[DFT (r2SCAN)] InPt₂Sr₂(1 0 0) (#15), thickness t = 5.0 Å: γ_surf = 0.81 J/m^2
[optB88-vdW] V₅Ti(1 0 0) (#65), thickness t = 8.6 Å (remark: doubtful: it includes the strain energy of another functional's geometry): γ_surf = 2.49 J/m^2
[PET-OMat-S (machine-learned potential)] Rh₄FeSi₂(101̄1) (#166), thickness t = 10.4 Å: γ_surf = 1.91 J/m^2
[hybrid DFT (HSE06)] B2 GdAl (Pm-3m), (110) surface, 7.6 Å film (remark: doubtful: it includes the strain energy of another functional's geometry): γ_surf = 1.09 J/m^2
[hybrid DFT (HSE06)] Al₃InAs₃Sb(112̄0) (#160), thickness t = 8.4 Å: γ_surf = 0.61 J/m^2
[DFT (PBEsol)] In₂AuNiPd(112̄0) (#156), thickness t = 8.8 Å: γ_surf = 1.02 J/m^2
[DFT (PBEsol)] AgMn₂Hf₃(1 1 0) (#123), thickness t = 4.4 Å: γ_surf = 1.98 J/m^2
[MACE-MPA-0 (machine-learned potential)] ScAlO3 (P21/m), (010) surface, 6.5 Å film: γ_surf = 1.40 J/m^2
[DFT (r2SCAN)] Fe₂Y₅(1 0 0) (#15), thickness t = 7.7 Å: γ_surf = 1.10 J/m^2
[DFT (PBEsol)] PdIr₂Fe(112̄0) (#160), thickness t = 8.1 Å: γ_surf = 2.78 J/m^2
[DFT (r2SCAN)] BaPdCuGa2 (P4/nmm), (110) surface, 8.7 Å film: γ_surf = 0.89 J/m^2
[hybrid DFT (HSE06)] ScFe4As2 (P42/mnm), (100) surface, 3.5 Å film (remark: doubtful: it includes the strain energy of another functional's geometry): γ_surf = 1.30 J/m^2
[PBEsol+D3] Ga₄InPAs₄(0 1 0) (#44), thickness t = 8.1 Å (remark: doubtful: it includes the strain energy of another functional's geometry): γ_surf = 0.85 J/m^2
[DFT (PBEsol)] MgBe2Zn2S5 (R3m), (11-20) surface, 5.5 Å film: γ_surf = 0.54 J/m^2
[DFT (r2SCAN)] full-Heusler AlMn₂Ti(1 1 0), thickness t = 4.2 Å (remark: doubtful): γ_surf = 1.88 J/m^2
[DFT (PBEsol)] HgCd₄S₃Te₂(0 1 0) (#8), thickness t = 4.3 Å: γ_surf = 0.25 J/m^2
[DFT (r2SCAN)] MoNbCr₂N₄(112̄0) (#156), thickness t = 7.0 Å: γ_surf = 2.53 J/m^2
[DFT (PBEsol)] Ag₂RhSr₄(1 1 0) (#12), thickness t = 13.2 Å: γ_surf = 0.64 J/m^2
[HSEsol] Ti3Pd3Ge2Si (P-62m), (10-10) surface, 17.0 Å film (remark: doubtful: it includes the strain energy of another functional's geometry): γ_surf = 2.34 J/m^2
[PET-OMat-S (machine-learned potential)] WNb₂Si₂(1 0 0) (#127), thickness t = 9.8 Å: γ_surf = 2.29 J/m^2
[WC] ordered CdS₀.₇₅Se₀.₂₅(1 1 0) (#31), thickness t = 10.9 Å (remark: doubtful: it includes the strain energy of another functional's geometry): γ_surf = 0.36 J/m^2
[DFT (PBEsol)] NbTl₂CsTe₄(0 0 1) (#121), thickness t = 18.0 Å: γ_surf = 0.10 J/m^2
[DFT (r2SCAN)] SnAu₂Ba₂(0 1 0) (#71), thickness t = 12.8 Å: γ_surf = 0.46 J/m^2
[DFT (PBEsol)] Ag₂H₂F₅(1 0 0) (#71), thickness t = 3.5 Å: γ_surf = 0.26 J/m^2